1. Cl at the Σ17 (530)[001] symmetric tilt grain boundary in bcc W, one solute atom per 0.88 nm²: DFT (r2SCAN) (remark: this method missed its lab check) segregation energy from a substitutional site in bulk W (negative if bound) (most stable site) -2.80 eV